Calculated properties

Crystal, Space group, System, Method, Remark, Result
InMo4C2As, #187, -, PET-OMAD-S (machine-learned potential), -, incompressibility 183 GPa
Mo2NbSi6, #21, +1% biaxial strain in the (001) plane, SevenNet-0 (machine-learned potential), -, softest optical mode frequency at q = 0 (negative if unstable) 90.26 cm⁻¹
PdYAs, #216, -, TPSS, doubtful: the gap is so narrow that the bands may be inverted, electron band mass 0.04 mₑ
Li2SrO2, #141, -, r²SCAN, -, E_f -2.19 eV per atom
Ga2Hf2O7, C2/m, -, SCAN, -, calculated VBM–CBM gap 3.31 eV
SnKSeS2, #1, -, GGA-PBEsol, -, cell volume per atom 28.6 Å^3/atom
Fe2Mn, #63, -1.2% biaxial strain in the (100) plane, LDA, -, N(E) within ~0.2 eV of EF 1.143 states/eV per atom
SrSn3Se4, Cmmm, -, r²SCAN, -, ρ 5.545 g/cm^3; ⟨dNN⟩ 3.038 Å; cell parameter a 8.643 Å; lattice parameter b 12.21 Å; lattice parameter c 4.312 Å; mean distance d_avg of the 6 nearest atoms from the Sr site 3.079 Å